DFT results

crystal, functional, energy from the start [eV]
"Si: the Si(001) surface with 2 Ge, 1 Sb and 1 Si added, structure 93ad7a", PBEsol, -0.13